Simulation summary

r²SCAN gives Zn2Ge2As3P (No. 5) a formation energy of -0.24 eV per atom.

r²SCAN predicts that a random substitutional alloy of Pb0.25Ir0.75O2 (No. 136) has a formation energy of -0.91 eV per atom.

r²SCAN gives a random substitutional alloy of ZrIr0.5Mn0.5Ge (No. 62) a formation energy of -0.83 eV per atom.

r²SCAN predicts that a random substitutional alloy of Ti3ScCo4Ge7 (No. 139) has a formation energy of -0.47 eV per atom.

r²SCAN predicts that a random substitutional alloy of Pt0.75Pd0.25Ge (No. 62) has a formation energy of -0.47 eV per atom.

r²SCAN predicts that La2CuS4 (No. 14) has a formation energy of -1.90 eV per atom.

r²SCAN predicts that Ti5MoC6 (No. 12) has a formation energy of -0.85 eV per atom.

r²SCAN predicts that Bi2Ge3O9 (P63/m) has a formation energy of -1.65 eV per atom.

r²SCAN+rVV10 predicts that a random alloy of AgInTe0.2S1.8 (I-42d) has a formation energy of -0.52 eV per atom.

r²SCAN predicts that a random substitutional alloy of La0.75Sr0.25Rh2Ge2 (No. 139) has a formation energy of -0.94 eV per atom.

r²SCAN predicts that a random substitutional alloy of Cr0.5Fe0.5B4 (No. 58) has a formation energy of -0.18 eV per atom.

r²SCAN gives Cu2WO4 (P-1) a formation energy of -1.49 eV per atom.